formula & symmetry & functional & Abbe number \\
\hline
NaN3 & R-3m & r²SCAN shifted to the HSE06 gap & 31 \\